Calculated properties

According to r2SCAN, MnGeOS (space group P4/nmm) has a ρ of 4.45 g/cc.
According to r2SCAN, trigonal VCrGaC (space group P3̄m1) has an enthalpy of formation of -0.33 eV atom⁻¹.
At the r2SCAN level, monoclinic Ag₇Ga₃ (space group C2/m) shows a volume-normalized absorption cross section of a small nanosphere in water (400–700 nm) of 16 μm²/μm³ and a volume-normalized absorption cross section of a small nanosphere in water (700–1350 nm) of 2.0 μm²/μm³.
According to HSE06, spinel CuAl₅S₈ has a calculated direct gap Eg^dir of 2.51 eV and a bandgap calculated with spin–orbit coupling (SOC) of 2.47 eV.